{"formula": "NiAuAl4", "sg": "P3m1", "case": "lattice fixed to that of NiCuAl4", "xc": "DFT (r2SCAN)", "remark": "doubtful", "density of states within about 0.2 eV of the Fermi level [states/eV per atom]": 0.281}
{"formula": "Co7Au2", "sg": "P-31m", "case": "lattice fixed to that of Pd7Au2", "xc": "DFT (r2SCAN)", "density of states within about 0.2 eV of the Fermi level [states/eV per atom]": 0.866, "spin polarisation near the Fermi level [%]": -68.81, "largest spin moment on one atom [μB]": 2.196}
{"formula": "RhNi7", "sg": "Fm-3m", "xc": "WC", "density of states within about 0.2 eV of the Fermi level [states/eV per atom]": 1.670, "spin polarisation near the Fermi level [%]": -60.75, "largest spin moment on one atom [μB]": 0.798}
{"formula": "ScTi2AlO6", "sg": "R3", "xc": "MS0", "density of states within about 0.2 eV of the Fermi level [states/eV per atom]": 0.457, "spin polarisation near the Fermi level [%]": 100, "largest spin moment on one atom [μB]": 0.862}
{"formula": "Mo3CrAl2C2", "sg": "P3m1", "xc": "DFT (r2SCAN)", "density of states within about 0.2 eV of the Fermi level [states/eV per atom]": 0.574}
{"formula": "Zr5NbC2As2", "sg": "Amm2", "xc": "vdW-DF2", "remark": "doubtful", "density of states within about 0.2 eV of the Fermi level [states/eV per atom]": 0.392}
{"formula": "HfZr2STe5", "sg": "Cm", "case": "+0.5% biaxial strain in the (001) plane", "xc": "r2SCAN+rVV10", "density of states within about 0.2 eV of the Fermi level [states/eV per atom]": 0.174}
{"formula": "TaTi2SiC4", "sg": "P3m1", "xc": "HISS", "density of states within about 0.2 eV of the Fermi level [states/eV per atom]": 0.188}
{"formula": "Ba4Zn3Al", "sg": "Pmm2", "case": "strained +1.5% in shear between [100] and [001]", "xc": "BEEF-vdW", "density of states within about 0.2 eV of the Fermi level [states/eV per atom]": 0.807}
{"formula": "CaPt3B", "sg": "P4mm", "xc": "WC", "density of states within about 0.2 eV of the Fermi level [states/eV per atom]": 0.337}
{"formula": "K2AlF6", "sg": "P-3m1", "xc": "DFT (r2SCAN)", "density of states within about 0.2 eV of the Fermi level [states/eV per atom]": 1.419}
{"formula": "CuSb2PtO6", "sg": "R3", "xc": "WC", "density of states within about 0.2 eV of the Fermi level [states/eV per atom]": 0.514}